{"compound": "Nb8Fe", "space_group": "Fmmm", "method": "r2SCAN", "a-axis lattice constant [Å]": 4.576, "lattice parameter b [Å]": 9.791, "c [Å]": 13.73, "theoretical density [g cm⁻³]": 8.626, "mean nearest-neighbour distance [Å]": 2.740, "minimum atomic pair distance r_min [Å]": 2.738}
{"compound": "stannite Cu2ZnSiTe4", "space_group": "I-42m", "system": "I substituting for Te, 1 in 16", "method": "r2SCAN", "a-axis lattice constant [Å]": 6.009, "c [Å]": 11.95, "⟨d_NN⟩ (dopant site, 4-fold coordination) [Å]": 2.759, "relative change in mean atomic volume [%]": 1.398}
{"compound": "rutile germanium dioxide", "system": "Se_Ge, 25% Se substitution", "method": "HSE06", "a-axis lattice constant [Å]": 4.487, "c [Å]": 2.936, "⟨d_NN⟩ (dopant site, 6-fold coordination) [Å]": 1.994, "relative change in mean atomic volume [%]": 6.273}
{"compound": "Mo3Zn", "space_group": "Pm-3n", "method": "r2SCAN", "a-axis lattice constant [Å]": 4.930}
{"compound": "A15 V3Au", "space_group": "Pm-3n", "system": "Sc_V, 1 out of 24", "method": "r2SCAN", "a-axis lattice constant [Å]": 4.866, "⟨d_NN⟩ (dopant site, 14-fold coordination) [Å]": 2.886, "relative change in mean atomic volume [%]": 1.589}
{"compound": "InAl4PSb4", "space_group": "I-4", "system": "Se_Sb, 1 out of 12", "method": "r2SCAN", "a-axis lattice constant [Å]": 9.597, "c [Å]": 6.086, "⟨d_NN⟩ (dopant site, 4-fold coordination) [Å]": 2.648, "relative change in mean atomic volume [%]": -0.967}
{"compound": "RhNiAl", "space_group": "Fmmm", "method": "r2SCAN", "a-axis lattice constant [Å]": 5.283, "lattice parameter b [Å]": 7.744, "c [Å]": 8.777, "theoretical density [g cm⁻³]": 6.976, "mean nearest-neighbour distance [Å]": 2.428, "mean bond length at the Ni site for 10-fold coordination [Å]": 2.744}
{"compound": "Pb8Sn2Se5Te5", "space_group": "P1", "system": "Cl_Se (site 3 of 5), 1 out of 10", "method": "PBEsol", "a-axis lattice constant [Å]": 4.458, "lattice parameter b [Å]": 7.621, "c [Å]": 18.11, "⟨d_NN⟩ (dopant site, 6-fold coordination) [Å]": 3.157, "relative change in mean atomic volume [%]": 0.290}
{"compound": "monoclinic indium vanadate", "space_group": "C2/m", "system": "Ge_O (site 4 of 5), 1 out of 16", "method": "HSE06", "a-axis lattice constant [Å]": 11.07, "lattice parameter b [Å]": 9.108, "c [Å]": 7.034, "mean shortest interatomic distance from the doping site [Å]": 1.878, "relative change in mean atomic volume [%]": 3.282}
{"compound": "LaFeIn5", "space_group": "P4/mmm", "method": "PBEsol", "remark": "not the ground state", "a-axis lattice constant [Å]": 4.617, "c [Å]": 7.579}
{"compound": "Ta2Pd", "space_group": "Fmmm", "method": "r2SCAN", "a-axis lattice constant [Å]": 3.630, "lattice parameter b [Å]": 4.295, "c [Å]": 12.88}
{"compound": "Nb10Ga6C", "space_group": "P-31m", "method": "r2SCAN", "a-axis lattice constant [Å]": 7.742, "c [Å]": 5.272}
{"compound": "TiPtAl5", "space_group": "P4/mmm", "method": "r2SCAN", "a-axis lattice constant [Å]": 4.165, "c [Å]": 6.588, "theoretical density [g cm⁻³]": 5.490, "mean nearest-neighbour distance [Å]": 2.602, "mean bond length at the Pt site for 8-fold coordination [Å]": 2.525}
{"compound": "MnIr3Al2", "space_group": "P-3m1", "method": "PBEsol", "a-axis lattice constant [Å]": 4.231, "c [Å]": 5.187, "theoretical density [g cm⁻³]": 14.16, "mean nearest-neighbour distance [Å]": 2.581, "minimum atomic pair distance r_min [Å]": 2.575}
{"compound": "L12 MnNi3", "system": "Fe_Ni, 1 out of 24", "method": "r2SCAN", "a-axis lattice constant [Å]": 3.557, "⟨d_NN⟩ (dopant site, 12-fold coordination) [Å]": 2.531, "relative change in mean atomic volume [%]": 0.745}
{"compound": "Mg2Cd2SeTe3", "space_group": "R3m", "system": "Sb_Te (site 1 of 3), 1 out of 12", "method": "r2SCAN", "a-axis lattice constant [Å]": 4.495, "c [Å]": 44.65, "⟨d_NN⟩ (dopant site, 4-fold coordination) [Å]": 2.784, "relative change in mean atomic volume [%]": -0.128}
{"compound": "NbMo3Fe8", "space_group": "P3m1", "system": "Mn_Fe (site 4 of 4), 1 out of 24", "method": "PBEsol", "remark": "doubtful", "a-axis lattice constant [Å]": 4.640, "c [Å]": 7.666, "⟨d_NN⟩ (dopant site, 12-fold coordination) [Å]": 2.523, "relative change in mean atomic volume [%]": 0.025}
{"compound": "ReO2F3", "space_group": "P21/c", "system": "Cl substituting for O (site 2 of 2), 1 in 16", "method": "r2SCAN+rVV10", "a-axis lattice constant [Å]": 5.437, "lattice parameter b [Å]": 4.895, "c [Å]": 12.46, "mean shortest interatomic distance from the doping site [Å]": 2.204, "relative change in mean atomic volume [%]": 4.190}
{"compound": "CeZn2Al2", "space_group": "I4/mmm", "system": "Cd_Zn, 1 out of 10", "method": "PBEsol", "a-axis lattice constant [Å]": 4.174, "c [Å]": 10.80, "⟨d_NN⟩ (dopant site, 5-fold coordination) [Å]": 2.628, "relative change in mean atomic volume [%]": 1.853}
{"compound": "indium disilicate (In2Si2O7)", "space_group": "C2/m", "system": "Nb_Si, 12.5% Nb substitution", "method": "r2SCAN", "a-axis lattice constant [Å]": 6.665, "lattice parameter b [Å]": 8.736, "c [Å]": 4.798, "⟨d_NN⟩ (dopant site, 4-fold coordination) [Å]": 1.856, "relative change in mean atomic volume [%]": 3.466}
{"compound": "ScIn7N8", "space_group": "C2/m", "system": "O substituting for N (site 1 of 4), 1 in 16", "method": "r2SCAN", "a-axis lattice constant [Å]": 21.57, "lattice parameter b [Å]": 3.296, "c [Å]": 5.708, "⟨d_NN⟩ (dopant site, 6-fold coordination) [Å]": 2.374, "relative change in mean atomic volume [%]": 1.317}
{"compound": "RuRhCo", "space_group": "P3m1", "system": "Mn_Rh, 1 out of 9", "method": "PBEsol", "a-axis lattice constant [Å]": 2.618, "c [Å]": 6.302, "⟨d_NN⟩ (dopant site, 12-fold coordination) [Å]": 2.602, "relative change in mean atomic volume [%]": -0.686}
{"compound": "Sc2CoPt3Si4", "space_group": "P-4m2", "system": "As substituting for Si (site 3 of 3), 1 in 16", "method": "r2SCAN", "a-axis lattice constant [Å]": 3.843, "c [Å]": 10.54, "⟨d_NN⟩ (dopant site, 5-fold coordination) [Å]": 2.460, "relative change in mean atomic volume [%]": 0.461}
{"compound": "A15 V3Co", "system": "Zn_V, 1 out of 24", "method": "r2SCAN", "a-axis lattice constant [Å]": 4.616, "⟨d_NN⟩ (dopant site, 14-fold coordination) [Å]": 2.688, "relative change in mean atomic volume [%]": -0.009}